DFT results

InGa5As6 (space group P31m), (10-10) surface, 6.1 Å film / GGA-PBEsol / surface energy per unit area 0.61 J m⁻²
CoCu(11-20) (space group P-6m2), 6.1 Å film / GGA-PBEsol / surface energy per unit area 2.31 J m⁻²
GeSiN$_2$O(010) (space group Cc), 8.5 Å film / GGA-PBE (remark: doubtful: it includes the strain energy of another functional's geometry) / surface energy per unit area 1.75 J m⁻²
lithium gallium disulfide (LiGaS$_2$) (space group Pmn2$_1$), (100) surface, 5.7 Å film / GGA-PBEsol / surface energy per unit area 0.45 J m⁻²
PdInSn$_2$(11-20) (space group P-3m1), 6.7 Å film / GGA-PBE (remark: doubtful: it includes the strain energy of another functional's geometry) / surface energy per unit area 0.60 J m⁻²
KFeCl$_3$(001) (space group Pnma), 21.3 Å film / PET-OMat-S (machine-learned potential) / surface energy per unit area 0.20 J m⁻²
Cs2KRbS6 (space group Cm), (010) surface, 11.4 Å film / vdW-DF-cx (remark: doubtful: it includes the strain energy of another functional's geometry) / surface energy per unit area 0.40 J m⁻²
half-Heusler yttrium platinum bismuth(110), 4.8 Å film / GGA-PBE / surface energy per unit area 0.93 J m⁻²
WMo$_2$Si$_6$(001) (space group C222), 13.2 Å film / GGA-PBEsol / surface energy per unit area 2.21 J m⁻²
Zn$_4$Se$_2$TeS(100) (space group I-42m), 5.7 Å film / WC (remark: doubtful: it includes the strain energy of another functional's geometry) / surface energy per unit area 0.38 J m⁻²
Sr$_2$HfSnO$_6$(100) (space group I4/m), 5.8 Å film / GGA-PBE / surface energy per unit area 0.95 J m⁻²
stannic selenide (SnSe$_2$) (space group I-42d), (110) surface, 8.9 Å film / GGA-PBE / surface energy per unit area 0.41 J m⁻²
GaAlSb$_2$(11-20) (space group R3m), 4.3 Å film / PBE+D3(BJ) (remark: doubtful: it includes the strain energy of another functional's geometry) / surface energy per unit area 0.61 J m⁻²
GeSiO4 (space group P21/c), (001) surface, 9.4 Å film / r²SCAN / surface energy per unit area 1.85 J m⁻²
VWSi4 (space group Cmmm), (010) surface, 3.9 Å film / optB88-vdW (remark: doubtful: it includes the strain energy of another functional's geometry) / surface energy per unit area 2.19 J m⁻²
dicalcium stannide (Ca$_2$Sn) (space group Pnma), (001) surface, 4.8 Å film / optB88-vdW (remark: doubtful: it includes the strain energy of another functional's geometry) / surface energy per unit area 0.88 J m⁻²